rev-vdW-DF2//r2SCAN+rVV10 predicts that bare Au(111) following fluorine adsorption, 6.9 × 10¹⁴ cm⁻² F added (0.87 nm² surface cell) (remark: a rebuilt layer, which a real surface needn't reach; r2SCAN+rVV10 missed its lab check on level shifts) has an electronic work function of 6.89 eV and a Δφ vs. the unmodified surface of 1.45 eV.
rev-vdW-DF2 gives the band of the antisymmetric Hf-O stretch of O bonded to three Hf (the 3rd highest in wavenumber of 3 such; one mode per cell) at the reacting site after the step O-H* + O-HfCl3* → (O)2HfCl2* + HCl (earlier: HfCl4 binds at O-H and loses Cl as HCl; one surface proton had also moved) on (001) facet of monoclinic HfO$_2$ hydroxylated to 7.6 bridging OH sites per nm² (cell area 1.1 nm²) (remark: such values missed their lab check in r2SCAN+rVV10; the product may have lower forms; less sure, as it couples to atoms that were held) a harmonic wavenumber of 583 cm-1.
HSE06-D3(BJ)//r2SCAN+rVV10 predicts that the reaction O-H* + O-SiHMe2* → (O)2SiMe2* + H2 (later ligand exchange; following O-H* + SiH2Me2 → O-SiHMe2* + H2; the grafted Si is bonded to one O of the surface) on amorphous SiO2 with 4.1 OH per nm² (1.45 nm² cell) (remark: not checked against measurements; one patch of a glass that a learned potential made) has a reaction energy to the separated products of -0.46 eV, a reaction energy to the adsorbed products, before desorption of -0.53 eV and a ΔE$_{des}$ of the gaseous product of 0.07 eV.
HSE06 on r2SCAN geometries predicts that an O atom (bonded to 1 Ga and 3 Zn at 1.87 to 2.13 Å) (the higher in coupling of 2 such) in amorphous Ga-Zn-O with Ga:Zn = 1:2 (pristine, quenched model 7) (remark: such values missed their lab check; a learned potential made the glass) has a ¹⁷O QCC (C_Q) of 3.72 MHz.
r2SCAN on HSE06 geometries gives a substitutional Pt impurity adjacent to a substitutional S impurity in diamond cubic elemental silicon (charge 0, spin 1, about C3v symmetry, nucleus: Si with 4 Si at 2.35 to 2.36 Å, 5.81 Å from the atom with the most spin, mean of 3 alike) (remark: the ground state is unsure; sensitive to the k-mesh; the isotropic part lacks core polarization) an isotropic hyperfine interaction with the ²⁹Si nucleus of -7.63 MHz and an anisotropic part b of the silicon-29 hyperfine interaction (where A∥ = a + 2b) of -0.47 MHz.
optB88-vdW//rev-vdW-DF2 predicts that NH$_3$ on CN-precovered Ir(111) (6.8 CN/nm²) (surface cell area 1.03 nm²) (remark: the same calculation in rev-vdW-DF2 missed its lab check on clean surfaces; the search may have missed a lower arrangement of the layer) has a ΔE$_{ads}$ (negative for stable adsorption) of -2.18 eV and an E$_{ads}$ − E$_{ads}$(clean surface), positive if weaker of -0.90 eV.
rev-vdW-DF2 predicts that the reaction Pt(CH3)2(cod)* → Pt(cyclo[CH2CH2CHCHCH2CHCHCH])(CH3)2* + H* on Pt(111) (cod: 1,5-cyclooctadiene) (remark: this method missed its lab check; it probably has a faster way to split) has an activation energy (E$_a$) relative to the adsorbed reactant state of 0.51 eV and a TS energy vs. gas-phase reactant of -1.59 eV.
r2SCAN predicts that an H atom (neighbours Zn at 1.75 Å (which has 3 O), Zn at 1.76 Å (3 O), In at 2.33 Å (6 O); nearest O at 2.69 and 2.70 Å) at an O vacancy holding one H (charge 0; as H on metal; the missing O was bonded to 1 In and 3 Zn; nearest metals Zn at 1.8 Å, Zn at 1.9 Å, In at 2.1 Å, Zn at 2.3 Å and Zn at 3.4 Å) in amorphous InGaZnO4 of low density (4.75 g/cm³) (remark: a learned potential made the glass; this form is never the stable one in HSE06) has a spin-up minus spin-down s-electron count in the atomic PAW sphere of 0.003 electrons.
rev-vdW-DF2 gives the reaction N2H4* → 2 NH2* on Ru(0001) precovered with 1.3 dmbd per nm² (1.59 nm² cell, dmbd: 2,3-dimethylbutadiene) (remark: this method missed its lab check on clean surfaces' barriers; the clean surface's cell may differ in width) a difference in gas-referenced transition-state energy between the covered and clean surfaces (covered − clean) of 0.33 eV.
r2SCAN+rVV10 on rescaled PBEsol geometries predicts that the step along [1-12] on the (110) surface of cubic elemental rhodium (Rh) [Fm$\bar{3}$m, no. 225] (non-reconstructed (5 3 $\bar{1}$) vicinal slab, 1 ML step height, 4.4 Å terrace width) (remark: run without spin, though a magnetic state lies lower; rough, as it depends on the slab's thickness; such dipoles came out smaller than the few measured ones) has a dipole moment per step-edge period μ$_{step}$ (positive for a work function decrease) of -0.030 D.
LAK on r2SCAN geometries predicts that an In atom (bonded to 5 O; to 6 O without the defect; 2.54 Å from the defect) at an O vacancy (charge +2; the missing O was bonded to 1 In, 2 Ga and 1 Zn; nearest metals Zn at 2.2 Å, Ga at 2.3 Å, Ga at 2.3 Å, In at 2.5 Å and Ga at 3.3 Å) in amorphous In-Ga-Zn oxide (In:Ga:Zn = 2:3:1) (remark: such values missed their lab check, which had only other elements; a learned potential made the glass; includes a lasting rearrangement of the glass) has a ¹¹⁵In quadrupolar coupling constant C_Q of 255 MHz.
RPBE ΔSCF on r2SCAN+rVV10 geometries predicts that a surface Co atom (bonded to 9 Co, and to O of the adsorbate; 0.1 Å above the adsorbate-free surface's top heavy atom) beside intact adsorbed tricarbonyl(1,3-cyclohexadiene)ruthenium on clean Co(0001) (surface coverage 1.19 nm⁻²) (remark: its lab check passed, but had no case like this; about the mean of a spin-split line) has a Co 2p3/2 core-level shift with respect to the substrate line of -0.25 eV.
RPBE//r2SCAN+rVV10 predicts that the etch step (*Ge)(*GeF)GeF2 + H(g) → (*GeF)GeHF2 + *Ge• (H• breaking the Ge-Ge back bond; once the site has reacted with 1 F2) on Ge(110) whose top-layer Ge atoms each carry one F (1.36 nm² surface cell) (remark: not checked against measurements) has an energy of the product relative to the separated reactants of -2.45 eV.
rev-vdW-DF2 gives Nb in place of one Cu atom 1.0 Å below the Al-terminated θ-CuAl2(001) surface (remark: this method missed its lab check on pure metals; reference state: a whole plane shifted sideways, so it may depend on the slab's size) an energy of segregation from the corresponding site 3.5 Å deep to this site (negative if favorable) of -0.72 eV.
r2SCAN ΔSCF on HSE06 geometries predicts that an O atom (bonded to 3 Hf at 2.04 to 2.11 Å; 2.5 Å from the defect's centre; 3.8 Å into the amorphous HfO2 from the interface) at an O vacancy (charge +1; spin moment 1 μB; 3.2 Å into the amorphous HfO2 from the interface) in a stack of HfO$_2$-covered Si(001) (remark: atoms' shifts narrowly missed their lab check; one small model of the interface; the mean of any spin-split line) has an O 1s core-level shift (CLS) referenced to the same atom in the defect-free cell of 0.37 eV.
PBEsol predicts that a single W adatom on two layers of pseudomorphic Ti on Ta(110) (remark: the program warned about an electronic state; the added element's arrangement is assumed) has a shortest distance to an Ti atom at the transition state of the lowest-barrier hop of 2.30 angstrom, a height above the topmost atom of the clean surface at the saddle point of the lowest-barrier hop of 1.63 angstrom and an adatom local spin magnetic moment, magnitude, by Hirshfeld analysis at the saddle of the minimum-barrier hop of 0.00 Bohr magnetons.